At the ωB97X-D3(BJ) level, gaseous Ga(SiCl3)Cl2 (name: dichloro(trichlorosilyl)gallium) shows a Ga–Si interatomic distance of 2.371 Å, a center-to-ligand Ga-Cl separation of 2.125 Å, a chlorine–gallium–chlorine angle of 116 deg, a min ∠Cl-Ga-Si of 121 deg and a widest angle at gallium between Ga–Cl and Ga–Si bonds of 123 deg.